Computed values

The reaction Ru(tmm)(CO)3 → Ru(tmm)(CO)2* + CO (Ru(tmm)(CO)3 = tricarbonyl(trimethylenemethane)ruthenium) at a full inhibitor layer of phenylphosphonic acid (bound by PhPO3H2 + OH* → PC6H6O3* + H2O; 3.4 per nm²), less one molecule per cell, on a-SiO₂ with a surface OH coverage of 4.1 per nm² (supercell area 1.45 nm², p_gas = 10 Pa) was studied in transition-state theory on r2SCAN+rVV10 (remark: not checked against measurements; a higher saddle may lie on the way; an upper limit; assumes that the by-product leaves freely; from a constrained structure, not a true saddle; one patch of a glass that a learned potential made; the constraint may raise the top; the final products' energy is unknown; the slab has a lower form; with estimated vibrations), where its log10 of the net rate per site in s⁻¹ at 150 °C, for this reaction in the absence of competing ones equals -31.0, its log10 of the net rate per site in s⁻¹ at 250 °C, for this reaction in the absence of competing ones equals -25.4 and its log10 of the net rate per site in s⁻¹ at 350 °C, for this reaction in the absence of competing ones equals -21.6.